DFT-PBEsol gives the band of the O-H stretch of OH bonded to two Al (the lower in wavenumber of 2 such; one mode per cell) at the reacting site after the step O-H* + O-HfCl3* → (O)2HfCl2* + HCl (earlier: HfCl4 binds at O-H and loses Cl as HCl) on hydroxylated α-Al2O3(0001), with 15.3 bridging OH per nm² (1.4 nm² cell) (remark: not checked against measurements; the product may have lower forms) an infrared intensity (per cell, field normal to the surface) of 15 km/mol.